Calculated properties

r²SCAN+rVV10 gives MoSi2N4 on GaSe a binding energy per unit area of 15.9 meV Å⁻², a vdW gap width of 3.44 angstrom and an interlayer dipole step of -0.0995 eV.